First-principles data

rhombohedral Sn2Ge2SSe3 (R3m), -1.5% uniaxial strain along [11-20] by MACE-MPA-0 (machine-learned potential) → volume 25 Å³/atom
orthorhombic Ti3WPd2 (Cmmm), at 1.5 GPa by HSE12s+SOC → volume 15 Å³/atom
trigonal Ga3N2As (P3m1) by r²SCAN+rVV10+SOC → calculated band gap 0.0 eV
cubic MgZrIrIn (F-43m), +3% biaxial strain in the (001) plane, other dimensions held by GGA-PBEsol → lowest optical phonon at the zone centre (negative if imaginary) 107.2 cm⁻¹
LiNbO3-type MgTiO3 (R3c), -1.5% uniaxial strain along [0001] by GGA-PBEsol → lowest optical phonon at the zone centre (negative if imaginary) 242.8 cm⁻¹, mean lattice thermal conductivity at 300 K 12.02 W/(m K), lattice thermal conductivity across the c axis at 300 K 12.22 W/(m K), lattice thermal conductivity along the c axis at 300 K 11.62 W/(m K), mean lattice thermal conductivity at 300 K with a single isotope of each element 12.15 W/(m K) [experiment: unstrained MgTiO3 (R-3): thermal conductivity 7.53 W/(m K) (commercial dielectric ceramic grade), thermal conductivity 6.7 W/(m K) (ceramic, 298 K, 1.7% porosity)]
tetragonal TaVMn4Ga2 (I4/mmm) by PBEsol+DMFT → largest lasting moment of a d shell in the paramagnet 1.492 μB, largest instantaneous moment of a d shell 2.441 μB, mass enhancement of the quasiparticles 3.133
hexagonal NaKTe (P-62m) by HSE → calculated band gap 1.9 eV
CaAg2 (Imma), +1.5% biaxial strain in the (010) plane by r²SCAN → lowest optical phonon at the zone centre (negative if imaginary) 58.15 cm⁻¹